Be-substituted 3C-SiC (F-43m) at a doping level of 1.5×10²¹ atoms/cm³ (3.12% of Si lattice positions), neutral dopant in a 3m configuration, repeated periodically, cell clamped at the dopant-free r2SCAN lattice, SO coupling ignored | HSE06 on r2SCAN geometries (remark: not checked against measurements; another form is close in energy, and other methods may prefer it; unreliable, as the coarse k-mesh may polarize the carriers falsely; its carriers are neither clearly free nor bound) | spin splitting of the conduction band edge (minority minus majority) 0.012 eV
InGaZnO4 (R3m) with W on 25% of the Zn sites (3.1×10²¹ cm⁻³), crystal with Ga and Zn in separate layers, periodic array of neutral dopants, at the undoped r2SCAN lattice, site symmetry m, no spin-orbit coupling | HSE06 on r2SCAN geometries (remark: not checked against measurements; another form is close in energy, and other methods may prefer it; unreliable, as the coarse k-mesh may polarize the carriers falsely) | spin splitting of the conduction band edge (minority minus majority) 0.426 eV